According to r2SCAN, BaGeLiNaS4 (I-4, tetragonal) has a valence-band separation Ev1 − Ev2 of 0.25 eV. According to r²SCAN+rVV10, Cd2SeTe2Zn (Cmc2_1, orthorhombic) has a valence-band separation Ev1 − Ev2 of 0.00 eV. According to r2SCAN, AgCl4HgLi (Imma, orthorhombic) has a valence-band separation Ev1 − Ev2 of 0.00 eV. According to r²SCAN+rVV10, As2Cd5Cl6Mg (P-3m1, trigonal) has a valence-band separation Ev1 − Ev2 of 0.06 eV.